First-principles data

PBEsol on HSE06 geometries gives the C<sub>N</sub>–Si<sub>N</sub> complex in beta-Si<sub>3</sub>N<sub>4</sub> (charge +1, spin 1/2, on the N site with 3 Si at a mean 1.73 Å and the N site with 3 Si at a mean 1.73 Å, about C1 symmetry, nucleus: Si with 3 N at 1.73 to 1.76 Å and 1 C at 1.86 Å, 2.88 Å from the atom with the most spin) (remark: this charge is never the stable one; the isotropic part lacks core polarization) an A<sub>iso</sub>(²⁹Si) of -24.6 MHz and a ²⁹Si anisotropic hyperfine parameter b (with A∥ = a + 2b) of -1.46 MHz.
LAK with a full core hole on r2SCAN geometries gives an O atom (neighbours In at 2.12 Å (which has 5 O), In at 2.13 Å (5 O), In at 2.42 Å (5 O), In at 2.49 Å (6 O); 2.44 Å from the defect) at an O vacancy (charge +2; the missing O was bonded to 4 In; nearest metals In at 2.4 Å, In at 2.4 Å, In at 2.7 Å, In at 2.9 Å and Zn at 3.6 Å) in amorphous In-Zn mixed oxide with a molar In-to-Zn ratio of 2:1 (remark: such values missed their lab check; a learned potential made the glass) an oxygen K-edge absorption threshold shift ΔE relative to the same atom in the absence of the defect of -0.29 eV and a defect-induced shift of the same atom's O K-edge absorption centroid of -0.29 eV.
r2SCAN+rVV10 gives In(CH3)3 adsorbed on the clean GaSb(110) surface (coverage 0.63 per nm², reacted: split into InC2H6 (on Sb) and CH3 (on Ga), 1 In-C bond opened) (remark: this method missed its lab check) a reactive adsorption energy relative to the gas-phase molecule (negative = exothermic) of -1.68 eV.
r2SCAN meta-GGA predicts that a Ga atom (bonded to 4 O at 1.82 to 1.88 Å) in amorphous In-Ga mixed oxide with a molar In-to-Ga ratio of 1:2 (undefected host, quenched structure no. 4) (remark: such values missed their lab check; a learned potential made the glass) has a ⁷¹Ga quadrupolar coupling constant C_Q of 8.2 MHz and an electric field gradient asymmetry parameter of 0.75.
r2SCAN+rVV10 predicts that an isolated Al adatom on Ir(111) under 3% biaxial tensile strain (remark: this method missed its lab check on metal adatoms; the program warned about an electronic state) has an adatom adsorption energy, E<sub>ads</sub> = E(slab+atom) − E(slab) − E(atom) of -5.126 eV.
r2SCAN meta-GGA predicts that a Si dangling bond (backed by two Si and one O) with added NH2 near the interface of SiO2 on Si0.75Ge0.25(001) strained to Si (at a depth of 0.8 Å in the Si<sub>0.75</sub>Ge<sub>0.25</sub> from interface 2) (remark: one site in one model; shallow levels aren't counted; a lower structure may be missing; its depth differs with its charge) has a thermodynamically stable charge state for all Fermi levels in the Si<sub>0.75</sub>Ge<sub>0.25</sub> gap of 0.00 e.
HSE06 on r2SCAN geometries predicts that an O atom (bonded to 4 In; 3.71 Å from the defect) at interstitial H (charge -1; as a hydroxyl; nearest metals In at 2.6 Å, In at 2.7 Å, In at 2.7 Å, In at 2.9 Å and In at 2.9 Å) in am-In<sub>2</sub>O<sub>3</sub> (remark: such values missed their lab check; a learned potential made the glass; metals trap two of the electrons, and in HSE06 such forms are almost never as stable as charge +1; includes a lasting rearrangement of the glass) has an oxygen-17 quadrupolar coupling C_Q of -1.63 MHz.
PBEsol on r2SCAN geometries gives the recoil ejection of GaCl from the surface of HCl-dosed clean amorphous InGaZnO<sub>4</sub>, 7.7 HCl/nm² (kick along the outward normal to the group GaCl as a whole with ligands that it shared with its neighbours, which has 3 Ga-O, 1 Ga-Cl and 1 Cl-Zn bonds to the surface and whose Ga lies 4.11 Å below the highest atom, 1.16 nm² cell at 0 K) (remark: not checked against measurements; a learned potential made the glass) a frozen-geometry removal energy E<sub>rem</sub> of neutral GaCl of 8.61 eV.
r2SCAN meta-GGA predicts that Cu-doped ZnTe (F-43m, 6.25% of Zn sites substituted, 1.1×10²¹ cm⁻³) (neutral dopants in a periodic supercell, lattice constants fixed at the undoped r2SCAN+rVV10 values, without SOC) (remark: the same calculation in HSE06 missed its lab check) has an optical band gap widening of 0.271 eV.
r2SCAN meta-GGA gives N on O's site next to interstitial H in MgO (space group Fm-3m) (charge +1, Cs but nearly C3v symmetry, local vibrational mode: the 2nd highest of 3, a bend or wag of H across its bond to N) a harmonic frequency shift on replacing the defect's hydrogen with deuterium of -317.0 cm⁻¹, a ratio of harmonic wavenumbers before and after replacing the H atom in the defect with deuterium of 1.369 and an isotope shift of the harmonic wavenumber (²⁶Mg in place of ²⁴Mg at a Mg 1.88 Å from the defect's H) of -1.5 cm-1.
RPBE//rev-vdW-DF2 predicts that the reaction HCOOH* → HCO* + OH* on Rh(211) precovered with 1.7 (MeCp) per nm² (in-plane cell area 1.78 nm²) (remark: not checked against measurements; the layer rearranges into a lower form than its reference; the layer has a lower arrangement that the search missed) has a ΔE<sub>r</sub> (each adsorbed species calculated separately) of -0.59 eV.
r2SCAN-D4//ωB97X-D3(BJ) gives the product complex of the gas-phase protolysis Ti(N(CH3)2)2Cl2 + HCOOH → Ti(N(CH3)2)(HCOO)Cl2 + HN(CH3)2 (singlet) (remark: not checked against measurements) a H(298 K) − ΣH(free reactants, 298 K) of -122.7 kJ mol⁻¹.
rev-vdW-DF2//r2SCAN+rVV10 predicts that the reaction O-H* + Sn(NMe2)4 → O-Sn(NMe2)3* + HNMe2 (first ligand exchange) on β-Ga<sub>2</sub>O<sub>3</sub>(010) with 5.8 terminal (μ1) OH and 5.8 bridging OH per nm² (in-plane supercell area of 1.37 nm²) (remark: not checked against measurements) has a pre-reaction adsorption energy (negative = energetically favorable) of -1.34 eV, a reaction energy from separated reactants to separated products of -1.10 eV, an E(separated products) − E(separated reactants) at the best site found of -1.90 eV, a ΔE<sub>rxn</sub> from separated reactants to products still adsorbed on the surface of -1.63 eV and a desorption energy of the gas-phase product of 0.53 eV.
r2SCAN meta-GGA gives the NH-decorated oxygen vacancy close to the a-SiO<sub>2</sub>/a-InGaZnO<sub>4</sub> interface in model 2 (z = 1.3 Å into amorphous InGaZnO<sub>4</sub>, with z = 0 at interface 2) (remark: one site in one model; shallow levels aren't counted; the passivant doesn't stay bonded at the defect; the defect moves or rebonds away from this site; includes a wider rearrangement of the stack; a more oxidized form may be more stable) a stable charge state at the VBM of amorphous InGaZnO<sub>4</sub> of 6 e.
optB88-vdW//rev-vdW-DF2 gives the reaction Al(CH3)(Cp)* → Al(Cp)* + CH3* on Al-terminated D023-ZrAl3(110) (remark: the same calculation in rev-vdW-DF2 missed its lab check) an intrinsic activation energy of the surface step, from the adsorbed reactant of 0.07 eV.
binary-encounter-Bethe (BEB) theory on Hartree-Fock orbitals with an ωB97M-V threshold gives gaseous Si(OMe)3(acac) (name: (acetylacetonato)trimethoxysilane) (remark: not checked against measurements) a total electron impact ionisation cross-section at 10 eV of 0.134 Å², a total electron impact ionisation cross-section at 12 eV of 0.560 Å², a total electron impact ionisation cross-section at 15 eV of 2.35 Å², a total electron impact ionisation cross-section at 20 eV of 7.57 Å², a total electron impact ionisation cross-section at 30 eV of 16.8 Å² and a total electron impact ionisation cross-section at 50 eV of 25.5 Å².
DD-PBE0 on HSE06 geometries gives the C<sub>Si</sub>–P<sub>Si</sub> complex in 4H-SiC (4H polytype, charge 0, spin 1/2, on the quasi-cubic site of Si and the quasi-cubic site of Si, about C1 symmetry, nucleus: Si with 4 C at 1.88 to 1.90 Å, 2.67 Å from the atom with the most spin) (remark: this charge is never the stable one) a spin density integrated over the atom's Voronoi cell of 0.034 electrons.
r2SCAN meta-GGA predicts that bulk SiGe (F-43m) in which 3.12% of the silicon sites are occupied by magnesium (impurity density 7.3×10²⁰ cm⁻³) (atomically ordered alloy, neutral dopants on a regular lattice, r2SCAN cell of the dopant-free crystal, SOC off) (remark: the same calculation in HSE06 missed its lab check) has a rigid-band optical mass of the undoped host at the same hole density of 0.347 m0 and a bare plasma energy for the same number of holes in the rigid bands of the undoped host of 2.41 eV.
HISS gives the v<sub>O</sub>–v<sub>Zr</sub> complex in HfZrO<sub>4</sub> (space group Pc) (on the O sublattice with 2 Hf and 1 Zr neighbours, average bond length 2.11 Å, total magnetization 0 μB for q = +2 and 1 μB for q = +1, in a metastable structure at q = +2) (remark: a lower electronic state was found; one vibration describes it poorly; such values missed their lab check) a S (q = +2, from the q = +1 geometry) of 67, an effective vibrational energy ħΩ of the charge +2 state along the +2/+1 configuration coordinate of 20 meV, a S (q = +1, from the q = +2 geometry) of 54, an effective vibrational energy ħΩ of the charge +1 state along the +2/+1 configuration coordinate of 37 meV and an emission linewidth at 0 K for electron capture by the +2 charge state of 0.40 eV.
DFT (PBEsol) gives monoclinic (P21/c) HfO2 with Al on 9.38% of the cation sites and P on 9.38% of the cation sites (stress-free, one quasi-random Hf26Al3P3O64 cell) (remark: not checked against measurements) a minimum pseudocubic lattice parameter of 5.057 Å, a b<sub>pc</sub> (a<sub>pc</sub> ≤ b<sub>pc</sub> ≤ c<sub>pc</sub>) of 5.158 Å and a largest of the three pseudocubic cell lengths of 5.323 Å.
PBEsol on r2SCAN+rVV10 geometries predicts that ferroelectric t-PbZr<sub>0.5</sub>Ti<sub>0.5</sub>O<sub>3</sub>(001) (P4mm) between (001)-oriented vanadium plates with no voltage across them (17 cation planes thick, ending in PbO, ordered alloy, bcc V strained to fit the film, single domain) (remark: not checked against measurements; the electrode is strained by up to 5.3%; an interface reacted) has an out-of-plane electric field in the film (negative when opposite to the polarization) of -1.0 MV/cm.
PBE0-D3(BJ)//ωB97X-D3(BJ) gives the product complex of the gas-phase abstraction Cu(iPr-amd) + O → Cu(CH3CH(CH3)NC(CH3)NC(CH3)CH3) + OH (triplet; iPr-amd: N,N'-diisopropylacetamidinate) (remark: not checked against measurements) a H(298 K) − ΣH(free reactants, 298 K) of -368.1 kJ mol⁻¹.
LAK with a full core hole on r2SCAN geometries predicts that an O atom (neighbours In at 2.10 Å (which has 5 O), In at 2.15 Å (6 O), In at 2.17 Å (6 O)) in amorphous In-Ga oxide (In:Ga = 3:1) (defect-free, quenched sample 7, 1 eV broadening, energy scale calibrated to ZnO's measured peak) (remark: such values missed their lab check; a learned potential made the glass) has a leading-edge position of the O K-edge XAS at σ<sub>abs</sub> = 0.25 Mb of 531.16 eV, a centroid energy of the O K-edge absorption spectrum between 528 and 548 eV of 538.05 eV, an energy of the 1st of 4 peaks in the oxygen K-edge X-ray absorption spectrum of 532.7 eV, an energy of the 2nd of 4 peaks in the O K-edge XANES of 536.2 eV, an O K-edge absorption peak energy (3rd of 4 peaks) of 538.6 eV and a location of the 4th of 4 maxima in the O K-edge absorption cross-section of 543.0 eV.
r2SCAN meta-GGA predicts that the Si_Cu-O_i pair in CuAl<sub>2</sub> (space group I4/mcm) (structure: θ phase, supercell size: 96 sites) has a Si–O separation in the most stable configuration found of 3.09 Å.